formula  case  theory  remark  oxygen K-edge XAS onset (0.25 Mb cross-section threshold) [eV]  center of gravity of the O K-edge absorption from 528 to 548 eV [eV]  E_peak (O K-edge XAS, peak 1 of 2) [eV]  O K-edge NEXAFS peak energy (2nd peak out of 2) [eV]
low-density amorphous structure of InGaZnO4 at 5.53 grams per cubic centimetre  O atom (neighbours Ga at 1.84 Å (which has 4 O), Zn at 1.92 Å (4 O), In at 2.07 Å (5 O)), quenched structure 8, no defects, broadening of 1 eV, energy axis shifted so the ZnO peak matches experiment  r2SCAN with half a core hole  such values missed their lab check; a learned potential made the glass  532.66  538.75  535.3  537.1